Calculated properties

[transition-state theory on rev-vdW-DF2//r2SCAN+rVV10 (no better than guessing on published processes)] bare Ru(0001) versus AlN(0001), with NH2 on three in four of the top Al atoms and NH3 on the rest, initial uptake of tricarbonyl(trimethylenemethane)ruthenium after the inhibitor butylphosphonic acid (100 Pa; a layer with a one-molecule gap in each cell wherever it stays), precursor at 10 Pa (remark: this method missed its lab check on sticking probabilities; first steps on ideal surfaces, not a film's selectivity; this approach missed its lab check on selectivity; uptake on AlN may be too low; uptake on Ru(0001) is rough): log10 of the relative uptake rate on Ru(0001) versus AlN at 150 °C = -8.3, log10 of the relative uptake rate on Ru(0001) versus AlN at 250 °C = -7.0